Calculated properties

## Au₉NiPt₂ (C2/m), +3% biaxial (001) strain at constant perpendicular cell length
GGA-PBEsol results
density of states within about 0.4 eV of the Fermi energy: 0.598 states/eV per atom
total energy per atom referenced to zero strain: 33.75 meV/atom
mean in-plane normal stress in the tension-positive convention: 10.12 GPa

## Mo₃V (Immm)
WC results
density of states within about 0.4 eV of the Fermi energy: 0.563 states/eV per atom

## CrTiHfN3 (Imm2)
LAK results
density of states within about 0.4 eV of the Fermi energy: 0.331 states/eV per atom
degree of spin polarisation around EF: -14.76 %
maximum atom-resolved spin moment: 2.806 μ_B

## HfNi₂Si₂ (Fmmm)
LDA results
density of states within about 0.4 eV of the Fermi energy: 0.540 states/eV per atom

## As₂Ge₂NbTi (P4mm)
HSEsol results
density of states within about 0.4 eV of the Fermi energy: 0.228 states/eV per atom

## Ta3Nb3C4 (Amm2)
mBEEF results
density of states within about 0.4 eV of the Fermi energy: 0.401 states/eV per atom
excess enthalpy over a mechanical mixture of P4/mbm Nb₃C₂ and P4/mbm Ta₃C₂: 4.080 meV/atom

## AlIn₂Sc₃ (P4/mmm)
rMS-RPBEl results
density of states within about 0.4 eV of the Fermi energy: 0.809 states/eV per atom

## Ba₃O₆Tl₂ (I4/mmm)
r²SCAN results
density of states within about 0.4 eV of the Fermi energy: 0.064 states/eV per atom

## Be₃Fe (P4/mmm), uniaxial ε_[110] = +1.6%, ε⊥ = 0
HSE results
remark: not the ground state; doubtful: it relaxed to a cell whose proportions differ from the given one's by over 8%
density of states within about 0.4 eV of the Fermi energy: 0.230 states/eV per atom
largest normal-mode wavenumber at the simulation cell's Brillouin-zone center: 577.1 cm-1
maximum atom-resolved spin moment: 2.426 μ_B
total energy per atom referenced to zero strain: 1.726 meV/atom
uniaxial stress (tension positive): 3.832 GPa

## Co₂PbSn₃ (Fmm2)
HSE results
density of states within about 0.4 eV of the Fermi energy: 0.366 states/eV per atom
largest normal-mode wavenumber at the simulation cell's Brillouin-zone center: 215.1 cm-1

## ordered ZrTe₀.₅Se₀.₅ (Imma)
vdW-DF3-opt1 results
density of states within about 0.4 eV of the Fermi energy: 0.600 states/eV per atom
excess enthalpy over a mechanical mixture of P4/nmm ZrTe and P4/nmm ZrSe: 29.57 meV/atom

## Mg3W2N6 (I4/mmm)
HSE results
density of states within about 0.4 eV of the Fermi energy: 0.050 states/eV per atom